DFT results

Calculations on a sheet of MoTe2 with rev-vdW-DF2 yield a calculated direct band gap of 1.108 eV.

With PBEsol+D3, we obtain for SiGeC6 (P-4m2, No. 115) (1 + 1 superlattice) an elastic-constant Debye temperature TD of 1222 K.